Calculated properties

| Formula | Symmetry | System | Functional | E_vac − E_VBM [eV] |
|---|---|---|---|---|
| Rb4KF5 | I4/m | (110) surface, 12.4 Å film | LDA | 5.83 |